First-principles data

compound & space group & system & theory & remark & binding energy of the complex (positive if association is favoured) [eV] \\
\hline
Cu & Fm-3m & Ti_Cu + B_i defect complex, cell with 108 lattice sites, defect–defect distance 2.14 Å, 4 bridging host atoms, B 5-fold coordinated to Cu & RPBE on rescaled r2SCAN geometries & not checked against measurements; the lone B has another site of nearly the same energy & 0.199 \\